formula; space group; case; theory; result
AlGaP2; C2, No. 5; In_Ga (site 3 of 3), 1 in every 9 substituted; DFT (r2SCAN); "lattice constant a 5.494 Å; lattice constant b 16.45 Å; lattice constant c 5.492 Å; mean distance from the doped site to its 4 nearest neighbours 2.509 Å; change in volume per atom 1.337 %"
SnSSe; P63mc, No. 186; Cl_Se, 12.5% Cl doping; r²SCAN+D3(BJ); "lattice constant a 3.749 Å; lattice constant c 12.16 Å; mean distance from the doped site to its 3 nearest neighbours 2.762 Å; change in volume per atom -0.136 %"
PdTcO4; P21/c, No. 14; -; DFT (r2SCAN); "lattice constant a 5.565 Å; lattice constant b 4.545 Å; lattice constant c 5.604 Å; density 6.811 g/cm³; mean distance to the nearest neighbour 1.919 Å; β of the conventional cell 112.6 °"
ZrNb5N6; P-6m2; -; DFT (r2SCAN); "lattice constant a 2.999 Å; lattice constant c 16.73 Å"
Y2CaO4; Cmcm, No. 63; Sr_Y, 1 in every 8 substituted; DFT (r2SCAN); "lattice constant a 3.332 Å; lattice constant b 11.14 Å; lattice constant c 10.84 Å; mean distance from the doped site to its 6 nearest neighbours 2.472 Å; change in volume per atom 1.918 %"
RuNbN; P4/nmm, No. 129; -; DFT (r2SCAN); "lattice constant a 3.020 Å; lattice constant c 7.883 Å; density 9.608 g/cm³; mean distance to the nearest neighbour 2.102 Å; mean distance from N to its 6 nearest neighbours 2.163 Å"
ZnAu2At4; P-42m, No. 111; Mg_Au, 1 in every 8 substituted; DFT (PBEsol); "lattice constant a 6.489 Å; lattice constant c 6.136 Å; mean distance from the doped site to its 4 nearest neighbours 2.868 Å; change in volume per atom 2.038 %"
Zr4YN4; I4/m, No. 87; P_N, 1 in every 16 substituted; DFT (r2SCAN); "lattice constant a 7.494 Å; lattice constant c 4.622 Å; mean distance from the doped site to its 6 nearest neighbours 2.472 Å; change in volume per atom 2.941 %"
K2CsBr3; P-3m1, No. 164; -; DFT (r2SCAN); "lattice constant a 4.812 Å; lattice constant c 11.97 Å"
Ga3B2P5; R3m, No. 160; Zn_Ga (site 3 of 3), 1 in every 9 substituted; DFT (r2SCAN); "lattice constant a 3.576 Å; lattice constant c 44.95 Å; mean distance from the doped site to its 4 nearest neighbours 2.280 Å; change in volume per atom -0.821 %"
Cu2Ag5; C2/m, No. 12; -; DFT (r2SCAN); "lattice constant a 9.577 Å; lattice constant b 2.875 Å; lattice constant c 7.955 Å; density 10.11 g/cm³; mean distance to the nearest neighbour 2.641 Å; β of the conventional cell 91.45 °"
ZnFe4W; F-43m, No. 216; Co_Fe, 1 in every 16 substituted; DFT (r2SCAN); "lattice constant a 6.694 Å; mean distance from the doped site to its 6 nearest neighbours 2.358 Å; change in volume per atom 0.088 %"